First-principles data

crystal, case, theory, remark, result
nonpolar orthorhombic Pbcn polymorph of Hf0.75Zr0.25O2 at an Sc cation fraction of 6.25% and a compensating O-vacancy site fraction of 1.56%, "stress-free, one quasi-random Hf23Zr7Sc2O63 cell", r²SCAN+rVV10, -, effective coordination number of Sc 5.4; mean bond length of Sc 2.080 Å; effective coordination number of Hf 5.8; mean bond length of Hf 2.079 Å; effective coordination number of Zr 5.6; mean bond length of Zr 2.089 Å
tetragonal (P42/nmc) HfO2 with Sc on 6.25% of the cation sites and compensating vacancies on 1.56% of the O sites, "clamped to the polar phase's (111) plane at +3% biaxial strain, in its own lowest orientation, one quasi-random Hf30Sc2O63 cell", r²SCAN+rVV10, "the tetragonal cell is distorted, and is tetragonal only on average", effective coordination number of Sc 5.7
"(Sc_Mg)_2(Li_Mg)_2 in rock-salt MgO, 16-f.u. cell", "lowest arrangement found, stress-free, space group C2/m", r²SCAN+rVV10, not checked against measurements, effective coordination number of Sc 5.9; largest displacement of Sc from its ideal site 0.11 Å; mean bond length of Li 2.151 Å; shortest bond of Li 2.118 Å; effective coordination number of Li 5.9; largest displacement of Li from its ideal site 0.06 Å